First-principles data

Task: estimate the HSE06 result for a Si dangling bond (backed by two N and one O) with Sb in place of the Si near the interface of SiO2 on Si3N4 (0.7 Å into the amorphous Si3N4 from interface 2) (remark: one site in one model; this method missed its lab check).
Answer: defect level (0/-1) above E_V of a-Si3N4 3.05 eV